Simulation summary

According to DD-r2SCAN, the carbon-nitrogen pair (C_Ge–N_Ge) in alpha-Ge (μ_tot(q = -2) = 1 μB, μ_tot(q = -3) = 0 μB) (remark: it has rearranged away from the named sites; one charge is never the lowest (negative U); other motions may carry the capture; depends on the cell's size; such barriers missed their lab check, and real ones can be far lower) has an Eb (Marcus), hole capture, q = -3 of 0.70 eV. According to r2SCAN, N on B's site in h-BN (P63/mmc) (net spin 0 μB at charge 0 and 1 μB at charge -1) (remark: the same atoms are lower as another defect; other motions may carry the capture; one vibration describes it poorly; from an extrapolated curve; such barriers missed their lab check, and real ones can be far lower) has an Eb (Marcus), hole capture, q = -1 of 0.78 eV. According to HSE06, sulfur-site nitrogen in zincblende SZn (F-43m, #216) (μ_tot(q = +2) = 1 μB, μ_tot(q = +1) = 0 μB) (remark: it has rearranged away from the named sites; from an extrapolated curve; such barriers missed their lab check, and real ones can be far lower) has a ΔEb for e⁻ capture (Marcus), initial charge state +2 of 1.71 eV and an Eb (Marcus), hole capture, q = +1 of 0.18 eV. At the HISS level, the phosphorus-scandium pair (P_C–Sc_Si) in 4H-CSi (on the quasi-cubic site of C and the quasi-cubic site of Si, net spin 1 μB at charge +1 and 0 μB at charge 0) (remark: such barriers missed their lab check, and real ones can be far lower) shows an Eb (Marcus), hole capture, q = 0 of 0.00 eV. According to HSE06, a vacancy of O in rutile TiO2 (P42/mnm) (net spin 0 μB at charge +2 and 1 μB at charge +1) (remark: depends on the cell's size; the host also self-traps holes; from an extrapolated curve; such barriers missed their lab check, and real ones can be far lower) has an Eb (Marcus), hole capture, q = +1 of 1.33 eV. According to r2SCAN, Ni on Zr's site in monoclinic ZrO2 (P21/c) (net spin 2 μB at charge 0 and 1 μB at charge -1) (remark: the same atoms are lower as another defect; the spin is unsure; from an extrapolated curve; such barriers missed their lab check, and real ones can be far lower) has a ΔEb for e⁻ capture (Marcus), initial charge state 0 of 2.07 eV. According to HSE06, Ta on Hf's site in HfZrO4 (Pc) (net spin 2 μB at charge -1 and 1 μB at charge -2) (remark: one charge is never the lowest (negative U); the host also self-traps holes; from an extrapolated curve; such barriers missed their lab check, and real ones can be far lower) has an Eb (Marcus), hole capture, q = -2 of 2.00 eV. At the r2SCAN level, lanthanum-site germanium in hexagonal La2O3 (P-3m1, #164) (μ_tot(q = -1) = 0 μB, μ_tot(q = -2) = 1 μB) (remark: one charge is never the lowest (negative U); one vibration describes it poorly; the host also self-traps holes; from an extrapolated curve; such barriers missed their lab check, and real ones can be far lower) shows an Eb (Marcus), hole capture, q = -2 of 0.76 eV. According to HISS, the tin-vacancy pair (Sn_Si–Va_Si) in quartz (O2Si) (P3221, #154) (net magnetization 1 μB (q = -1), 0 μB (q = -2), metastable geometry for q = -2) (remark: the same atoms are lower as another defect; it has rearranged away from the named sites; one vibration describes it poorly; the carrier changes its orbital on the way; such barriers missed their lab check, and real ones can be far lower) has a ΔEb for e⁻ capture (Marcus), initial charge state -1 of 1.06 eV and an Eb (Marcus), hole capture, q = -2 of 0.99 eV. According to DD-r2SCAN, the gold-sodium pair (Au_Si–Na_i) in Si-I (net magnetization 0 μB (q = 0), 1 μB (q = -1), metastable geometry for q = 0) (remark: the spin is unsure; a lower electronic state was found; other motions may carry the capture; the carrier changes its orbital on the way; such barriers missed their lab check, and real ones can be far lower) has an Eb (Marcus), hole capture, q = -1 of 0.48 eV. According to HISS, the vacancy-hydrogen pair (Va_As–H_i) in cubic AsGa (μ_tot(q = -1) = 1 μB, μ_tot(q = -2) = 0 μB) (remark: one charge is never the lowest (negative U); the same atoms are lower as another defect; one vibration describes it poorly; from an extrapolated curve; such barriers missed their lab check, and real ones can be far lower) has a ΔEb for e⁻ capture (Marcus), initial charge state -1 of 0.02 eV and an Eb (Marcus), hole capture, q = -2 of 0.08 eV. At the HSE06 level, the strontium-lithium pair (Sr_Hf–Li_i) in monoclinic HfO2 (net magnetization 1 μB (q = 0), 0 μB (q = -1), metastable geometry for q = -1) (remark: one charge is never the lowest (negative U); from an extrapolated curve; such barriers missed their lab check, and real ones can be far lower) shows a ΔEb for e⁻ capture (Marcus), initial charge state 0 of 1.78 eV. At the HSE06 level, the boron-vacancy pair (B_Ga–Va_Ga) in wurtzite GaN (P63mc, #186) (μ_tot(q = +1) = 2 μB, μ_tot(q = 0) = 3 μB) (remark: the same atoms are lower as another defect; may be a broken-symmetry spin state; the spin is unsure; the carrier's state changes on the way, so the curve is extrapolated; the carrier changes its orbital on the way; such barriers missed their lab check, and real ones can be far lower) shows a ΔEb for e⁻ capture (Marcus), initial charge state +1 of 2.17 eV. According to HISS, interstitial Al in alpha-Al2O3 (R-3c) (net spin 0 μB at charge +1 and 1 μB at charge 0, in a metastable form at charge +1) (remark: a lower electronic state was found; other motions may carry the capture; from an extrapolated curve; such barriers missed their lab check, and real ones can be far lower) has an Eb (Marcus), hole capture, q = 0 of 2.44 eV. According to HISS, hafnium-site zinc in hafnon (HfO4Si) (net magnetization 0 μB (q = 0), 1 μB (q = -1), metastable geometry for q = -1) (remark: a lower electronic state was found; one charge is never the lowest (negative U); one vibration describes it poorly; such barriers missed their lab check, and real ones can be far lower) has a ΔEb for e⁻ capture (Marcus), initial charge state 0 of 0.20 eV, a hole capture barrier Eb (classical, CCD, initial charge state q = -1) of 0.60 eV and an Eb (Marcus), hole capture, q = -1 of 0.31 eV. At the HISS level, the vacancy-hydrogen pair (Va_Si–H_i) in beta-N4Si3 (net magnetization 0 μB (q = -1), 1 μB (q = -2), metastable geometry for q = -1) (remark: one charge is never the lowest (negative U); such barriers missed their lab check, and real ones can be far lower) shows an Eb (Marcus), hole capture, q = -2 of 0.33 eV. According to r2SCAN, silicon-site copper in sinoite (N2OSi2) (μ_tot(q = 0) = 3 μB, μ_tot(q = -1) = 2 μB) (remark: such barriers missed their lab check, and real ones can be far lower) has an Eb (Marcus), hole capture, q = -1 of 0.06 eV. According to r2SCAN, magnesium-site rhodium in rocksalt MgO (μ_tot(q = +1) = 0 μB, μ_tot(q = 0) = 1 μB) (remark: such barriers missed their lab check, and real ones can be far lower) has a ΔEb for e⁻ capture (Marcus), initial charge state +1 of 0.21 eV, a hole capture barrier Eb (classical, CCD, initial charge state q = 0) of 0.53 eV and an Eb (Marcus), hole capture, q = 0 of 0.39 eV. According to r2SCAN, Ti on Ga's site next to a vacancy of O in β-Ga2O3 (C2/m) (on the Ga site with 6 O neighbours at a mean 2.00 Å and the O site with 4 Ga neighbours at a mean 2.01 Å, net spin 0 μB at charge +3 and 1 μB at charge +2) (remark: one charge is never the lowest (negative U); the pair isn't bound at some charges; the host also self-traps holes; from an extrapolated curve; such barriers missed their lab check, and real ones can be far lower) has an Eb (Marcus), hole capture, q = +2 of 0.61 eV. At the HSE06 level, Si on Y's site in cubic Y2O3 (Ia-3) (on the Y site with 6 O neighbours at a mean 2.28 Å, net spin 1 μB at charge +2 and 0 μB at charge +1) (remark: the carrier changes its orbital on the way; the host also self-traps holes; such barriers missed their lab check, and real ones can be far lower) shows an Eb (Marcus), hole capture, q = +1 of 0.05 eV. At the HSE06 level, a vacant phosphorus site in cubic GaP (μ_tot(q = 0) = 1 μB, μ_tot(q = -1) = 0 μB) (remark: one charge is never the lowest (negative U); such barriers missed their lab check, and real ones can be far lower) shows a ΔEb for e⁻ capture (Marcus), initial charge state 0 of 0.26 eV and an Eb (Marcus), hole capture, q = -1 of 0.11 eV. At the HISS level, the scandium-vacancy pair (Sc_Al–Va_Al) in w-AlN (μ_tot(q = 0) = 3 μB, μ_tot(q = -1) = 2 μB) (remark: the spin is unsure; the carrier changes its orbital on the way; such barriers missed their lab check, and real ones can be far lower) shows an Eb (Marcus), hole capture, q = -1 of 0.56 eV. According to DD-r2SCAN, zinc-site antimony in zincblende TeZn (μ_tot(q = +1) = 0 μB, μ_tot(q = 0) = 1 μB) (remark: one vibration describes it poorly; such barriers missed their lab check, and real ones can be far lower) has a ΔEb for e⁻ capture (Marcus), initial charge state +1 of 0.05 eV. According to HISS, indium-site palladium in ZB InP (μ_tot(q = 0) = 3 μB, μ_tot(q = -1) = 2 μB) (remark: the spin is unsure; such barriers missed their lab check, and real ones can be far lower) has a ΔEb for e⁻ capture (Marcus), initial charge state 0 of 0.79 eV, a hole capture barrier Eb (classical, CCD, initial charge state q = -1) of 0.63 eV and an Eb (Marcus), hole capture, q = -1 of 0.46 eV.